Simulation summary

LAK on r2SCAN geometries run on amorphous phase of In-Ga-Zn-O with 2:1:3 cation stoichiometry, Zn atom (bonded to 4 O; 3.53 Å from the defect) at an O vacancy holding two H (charge 0; as two H on metals; the missing O was bonded to 4 In; nearest metals In at 2.2 Å, In at 2.3 Å, In at 2.4 Å, In at 2.8 Å and Zn at 3.0 Å) (remark: such values missed their lab check; a learned potential made the glass) finished: nuclear quadrupole coupling constant C_Q of ⁶⁷Zn = 10.5 MHz
r2SCAN meta-GGA run on amorphous Ga-Zn oxide (Ga:Zn = 1:2), Zn atom (bonded to 4 O; to 5 O without the defect; 3.68 Å from the defect) at interstitial H (charge +1; as a hydroxyl; nearest metals Zn at 2.3 Å, Zn at 2.5 Å, Ga at 2.6 Å, Zn at 2.8 Å and Zn at 2.9 Å) (remark: such values missed their lab check; a learned potential made the glass) finished: nuclear quadrupole coupling constant C_Q of ⁶⁷Zn = 15.4 MHz, asymmetry ηQ of the quadrupole coupling tensor = 0.71
r2SCAN meta-GGA run on non-crystalline In-Zn oxide of metal composition In:Zn = 1:2, Zn atom (bonded to 5 O; to 4 O without the defect; 2.14 Å from the defect) at an O vacancy (charge +2; the missing O was bonded to 2 In and 2 Zn; nearest metals Zn at 2.1 Å, Zn at 2.3 Å, In at 2.4 Å, In at 2.4 Å and Zn at 2.8 Å) (remark: such values missed their lab check; a learned potential made the glass; includes a lasting rearrangement of the glass) finished: nuclear quadrupole coupling constant C_Q of ⁶⁷Zn = 20.7 MHz, asymmetry ηQ of the quadrupole coupling tensor = 0.13
r2SCAN meta-GGA run on amorphous In-Ga-Zn oxide (In:Ga:Zn = 1:1:2), Zn atom (neighbours O at 1.92, 1.97, 2.00 and 2.21 Å; nearest metal Zn at 2.91 Å; 2.33 Å from the defect) at interstitial H (charge +1; as a hydroxyl; nearest metals Zn at 2.3 Å, Zn at 2.4 Å, Ga at 2.8 Å, Zn at 3.1 Å and Ga at 3.2 Å) (remark: such values missed their lab check; a learned potential made the glass) finished: nuclear quadrupole coupling constant C_Q of ⁶⁷Zn = 27.9 MHz, asymmetry ηQ of the quadrupole coupling tensor = 0.49
r2SCAN meta-GGA run on non-crystalline In-Zn oxide of metal composition In:Zn = 1:3, Zn atom (neighbours O at 1.95, 1.95, 2.00 and 2.10 Å; nearest metal Zn at 2.86 Å; 2.65 Å from the defect) at an O vacancy (charge +2; the missing O was bonded to 2 In and 1 Zn; nearest metals In at 2.4 Å, In at 2.4 Å, Zn at 2.7 Å, Zn at 3.0 Å and Zn at 3.4 Å) (remark: such values missed their lab check; a learned potential made the glass) finished: nuclear quadrupole coupling constant C_Q of ⁶⁷Zn = 19.5 MHz, asymmetry ηQ of the quadrupole coupling tensor = 0.82
HSE06 on r2SCAN geometries run on non-crystalline Ga-Zn oxide of metal composition Ga:Zn = 1:1, Zn atom (bonded to 4 O at 1.88 to 2.12 Å), defect-free, quenched sample 8 (remark: such values missed their lab check; a learned potential made the glass) finished: nuclear quadrupole coupling constant C_Q of ⁶⁷Zn = -27.2 MHz
LAK on r2SCAN geometries run on non-crystalline In-Zn oxide of metal composition In:Zn = 1:5, Zn atom (bonded to 3 O; to 4 O without the defect; 2.08 Å from the defect) at an O vacancy (charge 0; the missing O was bonded to 1 In and 3 Zn; nearest metals Zn at 1.7 Å, In at 1.8 Å, Zn at 2.1 Å, Zn at 2.2 Å and Zn at 3.2 Å) (remark: such values missed their lab check; a learned potential made the glass; includes a lasting rearrangement of the glass; the sign means little, as η is near 1) finished: nuclear quadrupole coupling constant C_Q of ⁶⁷Zn = 20.7 MHz
r2SCAN meta-GGA run on non-crystalline In-Zn oxide of metal composition In:Zn = 2:1, Zn atom (bonded to 5 O at 1.94 to 2.16 Å), defect-free, quenched sample 3 (remark: such values missed their lab check; a learned potential made the glass) finished: nuclear quadrupole coupling constant C_Q of ⁶⁷Zn = -17.8 MHz, asymmetry ηQ of the quadrupole coupling tensor = 0.77
LAK on r2SCAN geometries run on amorphous phase of In-Ga-Zn-O with 1:3:6 cation stoichiometry, Zn atom (bonded to 4 O; 3.46 Å from the defect) at an O vacancy (charge 0; the missing O was bonded to 1 In, 1 Ga and 2 Zn; nearest metals In at 1.6 Å, Ga at 1.9 Å, Zn at 2.1 Å, Zn at 2.1 Å and Zn at 3.5 Å) (remark: such values missed their lab check; a learned potential made the glass) finished: nuclear quadrupole coupling constant C_Q of ⁶⁷Zn = 19.1 MHz
r2SCAN meta-GGA run on amorphous phase of In-Ga-Zn-O with 3:1:1 cation stoichiometry, Zn atom (bonded to 4 O at 2.00 to 2.08 Å), defect-free, quenched sample 7 (remark: such values missed their lab check; a learned potential made the glass) finished: nuclear quadrupole coupling constant C_Q of ⁶⁷Zn = 19.5 MHz, asymmetry ηQ of the quadrupole coupling tensor = 0.31
r2SCAN meta-GGA run on non-crystalline Ga-Zn oxide of metal composition Ga:Zn = 1:5, Zn atom (bonded to 5 O; 3.64 Å from the defect) at an O vacancy holding one H (charge +1; as H on metal; the missing O was bonded to 4 Zn; nearest metals Zn at 1.9 Å, Zn at 2.0 Å, Zn at 2.0 Å, Zn at 2.4 Å and Zn at 3.1 Å) (remark: such values missed their lab check; a learned potential made the glass) finished: nuclear quadrupole coupling constant C_Q of ⁶⁷Zn = -12.8 MHz, asymmetry ηQ of the quadrupole coupling tensor = 0.28
HSE06 on r2SCAN geometries run on non-crystalline In-Zn oxide of metal composition In:Zn = 1:1, Zn atom (bonded to 4 O; 2.31 Å from the defect) at interstitial H (charge +1; as a hydroxyl; nearest metals Zn at 2.3 Å, Zn at 2.3 Å, Zn at 2.6 Å, Zn at 2.9 Å and In at 3.0 Å) (remark: such values missed their lab check; a learned potential made the glass) finished: nuclear quadrupole coupling constant C_Q of ⁶⁷Zn = -21.0 MHz
LAK on r2SCAN geometries run on amorphous phase of In-Ga-Zn-O with 1:4:1 cation stoichiometry, Zn atom (bonded to 4 O; to 5 O without the defect; 2.71 Å from the defect) at an O vacancy holding one H (charge +1; as H on metal; the missing O was bonded to 2 Ga and 1 Zn; nearest metals Ga at 1.7 Å, Ga at 2.2 Å, Zn at 2.7 Å, Ga at 2.9 Å and Ga at 3.5 Å) (remark: such values missed their lab check; a learned potential made the glass) finished: nuclear quadrupole coupling constant C_Q of ⁶⁷Zn = 26.9 MHz
LAK on r2SCAN geometries run on amorphous phase of In-Ga-Zn-O with 3:2:1 cation stoichiometry, Zn atom (bonded to 4 O; 3.90 Å from the defect) at interstitial H (charge -1; as a hydroxyl; nearest metals Ga at 2.4 Å, In at 2.7 Å, Ga at 2.8 Å, Ga at 3.0 Å and Ga at 3.0 Å) (remark: such values missed their lab check; a learned potential made the glass; metals trap two of the electrons, and in HSE06 such forms are almost never as stable as charge +1) finished: nuclear quadrupole coupling constant C_Q of ⁶⁷Zn = -23.4 MHz
r2SCAN meta-GGA run on amorphous phase of In-Ga-Zn-O with 5:1:6 cation stoichiometry, Zn atom (bonded to 4 O at 1.90 to 1.98 Å), defect-free, quenched sample 6 (remark: such values missed their lab check; a learned potential made the glass) finished: nuclear quadrupole coupling constant C_Q of ⁶⁷Zn = 18.3 MHz, asymmetry ηQ of the quadrupole coupling tensor = 0.70
r2SCAN meta-GGA run on amorphous phase of In-Ga-Zn-O with 1:1:4 cation stoichiometry, Zn atom (bonded to 4 O at 1.94 to 2.02 Å) (the lower in coupling of 2 such), defect-free, quenched sample 6 (remark: such values missed their lab check; a learned potential made the glass; the sign means little, as η is near 1) finished: nuclear quadrupole coupling constant C_Q of ⁶⁷Zn = -12.0 MHz, asymmetry ηQ of the quadrupole coupling tensor = 0.99
HSE06 on r2SCAN geometries run on non-crystalline Ga-Zn oxide of metal composition Ga:Zn = 5:1, Zn atom (bonded to 4 O; 3.40 Å from the defect) at an O vacancy (charge +2; the missing O was bonded to 3 Ga; nearest metals Ga at 2.2 Å, Ga at 2.3 Å, Ga at 2.4 Å, Ga at 2.9 Å and Ga at 3.3 Å) (remark: such values missed their lab check; a learned potential made the glass) finished: nuclear quadrupole coupling constant C_Q of ⁶⁷Zn = -11.1 MHz
LAK on r2SCAN geometries run on non-crystalline Ga-Zn oxide of metal composition Ga:Zn = 2:1, Zn atom (bonded to 4 O; 3.82 Å from the defect) at interstitial H (charge +1; as a hydroxyl; nearest metals Zn at 2.3 Å, Ga at 2.4 Å, Zn at 2.5 Å, Ga at 2.7 Å and Ga at 3.2 Å) (remark: such values missed their lab check; a learned potential made the glass; includes a lasting rearrangement of the glass) finished: nuclear quadrupole coupling constant C_Q of ⁶⁷Zn = 23.3 MHz
HSE06 on r2SCAN geometries run on amorphous phase of In-Ga-Zn-O with 2:1:1 cation stoichiometry, Zn atom (bonded to 4 O; 3.37 Å from the defect) at an O vacancy with one H 2.2 Å away (charge -1; as H on metal; the missing O was bonded to 1 In and 2 Ga; the metals nearest to the vacant site are Ga at 1.0 Å, Ga at 1.8 Å, In at 2.7 Å, In at 3.0 Å and Zn at 3.4 Å) (remark: such values missed their lab check; a learned potential made the glass; metals trap two of the electrons, and in HSE06 such forms are almost never as stable as charge +1) finished: nuclear quadrupole coupling constant C_Q of ⁶⁷Zn = -11.3 MHz
r2SCAN meta-GGA run on amorphous InGaZnO4 of low density (4.75 g/cm³), Zn atom (bonded to 4 O; 2.12 Å from the defect) at an O vacancy (charge +2; the missing O was bonded to 2 Ga and 2 Zn; nearest metals Ga at 1.7 Å, Zn at 2.1 Å, Ga at 2.5 Å, Zn at 2.7 Å and Ga at 3.1 Å) (remark: such values missed their lab check; a learned potential made the glass; includes a lasting rearrangement of the glass) finished: nuclear quadrupole coupling constant C_Q of ⁶⁷Zn = -9.8 MHz, asymmetry ηQ of the quadrupole coupling tensor = 0.87
LAK on r2SCAN geometries run on amorphous In-Ga-Zn oxide (In:Ga:Zn = 4:1:1), Zn atom (bonded to 4 O; 4.00 Å from the defect) at an O vacancy (charge 0; the missing O was bonded to 4 In; nearest metals In at 1.8 Å, In at 2.1 Å, In at 2.2 Å, In at 2.8 Å and In at 3.5 Å) (remark: such values missed their lab check; a learned potential made the glass; includes a lasting rearrangement of the glass) finished: nuclear quadrupole coupling constant C_Q of ⁶⁷Zn = -22.1 MHz